Computed values

| Compound | Space group | Case | Method | Volume [Å3/atom] |
|---|---|---|---|---|
| SnZrSr2O6 | P4/mmm, tetragonal | P = 4 GPa | rigid-ion Morse (force field) | 13.6 |
| sulvanite-type copper vanadium selenide | - | - | r2SCAN | 21.8 |